When Cu2CdPbTe4 (space group I-42m) is calculated with WC, the theoretical band-gap energy is 0.00 eV.
When orthorhombic WMoRuPt intermetallic (space group No. 40) is calculated with HSE06, the volume is 14.9 Å³/atom.
When trigonal lead cadmium iodide (Pb2CdI6) (space group No. 162) (under biaxial strain of -2.25% in the (0001) plane, other dimensions fixed) is calculated with PET-OMAD-S+D3(BJ) (machine-learned potential), the E(ε) − E(0) is 5.359 meV/atom and the mean in-plane stress (negative in compression) is -1.107 GPa.
We ran r²SCAN on scheelite-type CaMoO4 (space group I41/a) (+1% biaxial strain in the (110) plane) and found that its softest optical mode frequency at q = 0 (negative if unstable) is 111.4 cm⁻¹, its mean electronic dielectric constant ε_∞ is 3.711 and its polarization-averaged long-wavelength refractive index is 1.926. In experiments on unstrained CaMoO4 (powellite, tetragonal, I41/a), the refractive index is 1.974 (at 589 nm).
When orthorhombic HfTaWMo intermetallic (space group No. 47) (in the unit cell of TiTaWMo) is calculated with HSE06, the theoretical band-gap energy is 0.00 eV.
We ran HSEsol on SrZn2MgGa (space group I4mm) and found that its theoretical band-gap energy is 0.00 eV.
When orthorhombic barium magnesium sulfide (BaMg2S3) (space group No. 71) is calculated with DD-RSH-CAM, the theoretical smallest valence-to-conduction band gap at the same k-point is 3.769 eV.
When monoclinic magnesium zinc cadmium selenide (MgZnCdSe3) (space group No. 4) is calculated with LDA, the direction-averaged hole mass m_h (harmonic mean) is 0.349 m0.